Compound; Space group; Theory; Result
ErNi5Si3; Pnma; DFT-r2SCAN; "5d-projected local density of states at the Fermi level per eV per erbium atom 0.51; 3d-projected local density of states at the Fermi level per eV per nickel atom 0.43; 3p-projected local density of states at the Fermi level per eV per silicon atom 0.29"
Ge2 Ti2 Y1; I4/mmm; DFT-r2SCAN; "4d-projected local density of states at the Fermi level per eV per yttrium atom 0.33; 3d-projected local density of states at the Fermi level per eV per titanium atom 0.54; 4s-projected local density of states at the Fermi level per eV per germanium atom 0.002; 4p-projected local density of states at the Fermi level per eV per germanium atom 0.062"
Cr1 Si2 Zr1; Immm; DFT-r2SCAN; "4d-projected local density of states at the Fermi level per eV per zirconium atom 0.48; 3d-projected local density of states at the Fermi level per eV per chromium atom 0.73; 3p-projected local density of states at the Fermi level per eV per silicon atom 0.11"
Al1 Ir2 Mg1; P4/mmm; DFT-r2SCAN; "5d-projected local density of states at the Fermi level per eV per iridium atom 0.28; 3p-projected local density of states at the Fermi level per eV per aluminum atom 0.17"